Task: estimate the PBE+U result for rock-salt SmTe [Fm-3m] (4f electrons in the valence).
Answer: μ_spin(Sm) 5.92 μ_B